Compound	Space group	Theory	Result
tetragonal Zn2BeMnO4	I-42m	HSE06	volume 10.7 Å³ per atom
rhombohedral Y2SeS	R3m	LDA	density of states within about 0.2 eV of the Fermi level 0.177 states/eV per atom